MoS2Se4Sn2 (No. 12) was studied in rev-vdW-DF2, where its E_f equals -0.37 eV/atom.
Within DFT (PBEsol), CrF4Li2 (No. 12) is found to have an E_f of -2.52 eV/atom.
O3PbTi (No. 167) was studied in r2SCAN meta-GGA, where its E_f equals -2.56 eV/atom. In the lab, O3PbTi (P4mm) shows a formation enthalpy of -1195 kJ/mol, or -2.4765 eV/atom (298 K).
Within rVV10, Ge2NpPt2 (No. 139) (remark: not the ground state; doubtful: it relaxed to a cell whose proportions differ from the given one's by over 8%) is found to have an E_f of -0.48 eV/atom.
C3In3Lu (No. 194) was studied in DFT (PBEsol), where its E_f equals 0.49 eV/atom.
AlBr4Cu (No. 82) was studied in AM05, where its E_f equals -0.91 eV/atom.
Co3Mo2NiPt2 (No. 119) was studied in r2SCAN meta-GGA (remark: doubtful), where its E_f equals -0.02 eV/atom.
As2In5NP2 (No. 160) was studied in DFT (PBEsol), where its E_f equals -0.04 eV/atom.
AgLi2S3SeTa (No. 9) was studied in r2SCAN meta-GGA (remark: doubtful: it includes the strain energy of another functional's geometry), where its E_f equals -0.90 eV/atom.
Within mBEEF, CAl4Cl6O (R3m) (remark: doubtful: it includes the strain energy of another functional's geometry) is found to have an E_f of -1.10 eV/atom.
Al3As2Bi2In (No. 156) was studied in PET-MAD-S 1.6 (machine-learned potential), where its E_f equals -0.20 eV/atom.
Sn3SeTe2 (P-3m1) was studied in DFT (PBEsol), where its E_f equals -0.34 eV/atom.
beta-O2Pb (No. 136) was studied in TPSS (remark: doubtful: it includes the strain energy of another functional's geometry), where its E_f equals -0.84 eV/atom. As measured, it has a formation enthalpy of -277 kJ/mol, or -0.957 eV/atom (rutile, 298 K).
Within DFT-LDA, Fe6Ir2PdPt (No. 99) (remark: not the ground state; doubtful: it includes the strain energy of another functional's geometry) is found to have an E_f of 0.01 eV/atom.
Within SevenNet-l3i5 (machine-learned potential), F6RbRuTl (No. 216) is found to have an E_f of -2.12 eV/atom.
Within r2SCAN meta-GGA, AlGa2N3 (No. 8) (Cm-type order, 39% pairs of dissimilar atoms) is found to have an E_f of -1.01 eV/atom.
Within MACE-MPA-0 (machine-learned potential), Mn2Nb5Ta5 (No. 25) (Pmm2-type order, 41% pairs of dissimilar atoms) is found to have an E_f of -0.03 eV/atom.
PtTi8 (No. 139) was studied in r2SCAN+D3(BJ)-ATM, where its E_f equals -0.20 eV/atom.
Within DFT-LDA, RuPt2PdSi4 (Pm) is found to have an E_f of -0.70 eV/atom.
Within r2SCAN meta-GGA, Mg2PbS4Zn (No. 6) is found to have an E_f of -1.10 eV/atom.
AgGaSTe (R3m) was studied in r2SCAN+D3(BJ), where its E_f equals -0.20 eV/atom.
Within RPA@r2SCAN, B4Ga2N5Sb (No. 156) is found to have an E_f of 0.25 eV/atom.
Within HSE06 hybrid DFT, BaSb5O8 (P4/m) (remark: doubtful: it includes the strain energy of another functional's geometry) is found to have an E_f of -1.21 eV/atom.
CN2Nb2W2 (No. 5) (ordered variant in C2) was studied in DFT-LDA (remark: doubtful: it includes the strain energy of another functional's geometry), where its E_f equals -0.83 eV/atom.
Within PET-MAD-S 1.6+D3(BJ) (machine-learned potential), stannite-type Cu2HgSnTe4 is found to have an E_f of -0.17 eV/atom.
Ag12InSn2 (No. 87) was studied in PET-OMAD-S (machine-learned potential), where its E_f equals -0.03 eV/atom.
Within BLYP, Cd4Se3Te (No. 160) (remark: doubtful: it includes the strain energy of another functional's geometry) is found to have an E_f of -0.61 eV/atom.
Within DFT-LDA, C6H12Te2 (P-1) (remark: doubtful: it includes the strain energy of another functional's geometry) is found to have an E_f of -0.04 eV/atom.
Ge4MgSr4Zn3 (No. 15) was studied in PET-OMat-S (machine-learned potential), where its E_f equals -0.50 eV/atom.
Hg5P4Sr (No. 164) was studied in HSE06 hybrid DFT (remark: doubtful: it includes the strain energy of another functional's geometry), where its E_f equals -0.01 eV/atom.
Within BEEF-vdW, Ba4SiGe3 (Cm) (remark: doubtful: it includes the strain energy of another functional's geometry) is found to have an E_f of -0.57 eV/atom.
Within DFT-LDA, Co2PtTiSi2 (P-4m2) is found to have an E_f of -0.32 eV/atom.